According to PET-MAD-S 1.6 (machine-learned potential), a neutral arsenic-on-titanium antisite defect (As$_{Ti}$) in Cu$_4$TiP$_2$As$_2$ (No. 123) (36-atom cell, from the pure elements) has a defect formation energy of 4.07 eV.
According to LAK, Hg substituting for Na in ilmenite NaBiO3 (R-3) (1 in 6) (remark: doubtful: it includes the strain energy of another functional's geometry) has a ΔE$_{sub}$ of 2.98 eV.
At the WC level, the ordered Cd$_{0.5}$Zn$_{0.5}$Se (11$\bar{2}$0) surface (No. 160) (6.2 Å film) shows a conduction band minimum below the vacuum level of 4.00 eV.
According to DFT (PBEsol), the θ-Al$_2$O$_3$ (100) surface (No. 12) (17.3 Å film) has an average distance from each atom to its closest neighbor of 1.798 Å, a slab thickness between the outermost nuclei of 15.41 Å and a shortest interatomic distance d$_{min}$ of 1.759 Å.
At the DFT (PBE) level, ScAl$_2$GaO$_6$ (No. 146) shows a formation energy per atom of -2.80 eV/atom.
At the DFT (PBEsol) level, Ir2Pd3 (Immm) shows a formation energy per atom of 0.14 eV/atom.
At the MACE-MPA-0+D3(BJ) (machine-learned potential) level, a 2D slab of ordered InSe$_{0.75}$S$_{0.25}$ (No. 12) (1 layer) shows a formation energy per atom of -0.46 eV/atom.
At the HSEsol level, the ordered Hg$_{0.5}$Zn$_{0.5}$Te (11$\bar{2}$0) surface (No. 156) (4.5 Å film) shows a conduction band minimum below the vacuum level of 3.33 eV.